Calculated properties

- B2NP (space group Pmn2_1), (100) surface plane, 10.0 Å film: r2SCAN+D3(BJ)-ATM ionization potential 5.53 eV
- Sb3AsS6 (space group P2_1/m), isolated sheet, 2 layers: HSEsol ionization potential 5.71 eV